Calculated properties

formula, symmetry, theory, result
C6H6CoNO3P, P-1, r²SCAN+rVV10, quadrupole coupling size (Co) 73.4 MHz; highest NQR line (Co) 15.6 MHz; field gradient Vzz (P) 0.73 ×10²¹ V/m²; field gradient's asymmetry (P) 0.96
Pt3CuZn, C2/c, r2SCAN, quadrupole coupling size (Zn) 8.03 MHz; highest NQR line (Zn) 2.40 MHz
BaPt3GaSi, Cmcm, r2SCAN, quadrupole coupling size (Ga) 29.3 MHz; highest NQR line (Ga) 15.9 MHz; field gradient Vzz (Si) -2.28 ×10²¹ V/m²; field gradient's asymmetry (Si) 0.70
RbMnScF6, P312, r²SCAN+U, quadrupole coupling size (Mn) 12.9 MHz; highest NQR line (Mn) 3.88 MHz; field gradient Vzz (Sc) 0.88 ×10²¹ V/m²; field gradient's asymmetry (Sc) 0.00; quadrupole coupling size (Sc) 4.66 MHz; highest NQR line (Sc) 1.00 MHz
Ba3ScNb2O9, P-3m1, r2SCAN, quadrupole coupling size (Nb) 1.36 MHz; highest NQR line (Nb) 0.226 MHz
ZrCoSi3, Cmmm, r2SCAN, quadrupole coupling size (Co) 17.6 MHz; highest NQR line (Co) 3.75 MHz
tetragonal Ba2ZnIn, No. 123, r2SCAN, quadrupole coupling size (Zn) 3.49 MHz; highest NQR line (Zn) 1.05 MHz; field gradient Vzz (In) 5.01 ×10²¹ V/m²; field gradient's asymmetry (In) 0.00; quadrupole coupling size (In) 93.4 MHz; highest NQR line (In) 15.6 MHz
tetragonal TiV2Ni, No. 99, r2SCAN, quadrupole coupling size (Ni) 8.25 MHz; highest NQR line (Ni) 4.12 MHz